Computed values

MgCu$_7$S$_5$Se$_3$ (space group P3m1, No. 156)
functional: SevenNet-0 (machine-learned potential)
ΔE$_f$: -0.3 eV/atom

rubidium chromium telluride (Rb$_3$CrTe$_4$) (space group I$\bar{4}$3m, No. 217), biaxially strained by -1% in the (001) plane
functional: HSE12s
largest local magnetic moment (spin contribution): 3.269 Bohr magnetons

LiGeBiTe$_3$ (space group P3m1, No. 156)
functional: MS2
V/N: 28 Å^3/atom

K$_4$Mg$_4$As$_2$BiSb (space group I4mm, No. 107)
functional: DFT-r2SCAN
lattice constant a: 6.648 angstrom
c lattice constant: 16.15 angstrom
density ρ: 3.417 g/cm^3
mean nearest-neighbour distance: 3.051 angstrom

Hg$_3$CdS$_2$Se$_2$ (space group Cmm2, No. 35)
functional: LAK
remark: doubtful: so small a gap may close between the k-points
calculated band gap: 0.1 eV

CaTcF6 (space group Fm-3m)
functional: WC
calculated band gap: 0.0 eV

Ti5Ni3 (space group P4/mmm)
functional: MEAM (force field)
lowest zone-center optical phonon frequency (negative if imaginary): 86.31 1/cm

Sc3GaO6 (space group R3)
functional: DFT-r2SCAN
ΔE$_f$: -3.4 eV/atom

Sr$_2$ZnGeN (space group P2$_1$/m, No. 11)
functional: PET-OMat-S (machine-learned potential)
remark: without LO-TO splitting
maximum zone-center phonon frequency (no LO-TO splitting): 546 1/cm

RePd$_5$Pb intermetallic (space group P4/mmm, No. 123)
functional: DFT-PBEsol
V/N: 17 Å^3/atom

Mg$_2$SSe (space group I$\bar{4}$2d, No. 122)
functional: DFT-PBEsol
V/N: 24 Å^3/atom

scandium indium oxide (ScInO$_3$) (space group Pmn2$_1$, No. 31)
functional: optB86b-vdW
calculated band gap: 2.4 eV

rubidium rhodium hydride (Rb$_3$RhH$_6$) (space group Fm$\bar{3}$m, No. 225)
functional: DFT (LDA)
conduction-band effective mass: 0.52 mₑ

Cs2TlRhCl6 (space group Fm-3m)
functional: rSCAN
calculated min. direct gap: 1.911 eV

WNbSSe3 (space group C2/m)
functional: r2SCAN+D3(BJ)
calculated band gap: 0.0 eV

WTi$_2$Ge$_2$Si$_4$ (space group C2/m, No. 12)
functional: DFT-PBEsol
ΔE$_f$: -0.4 eV/atom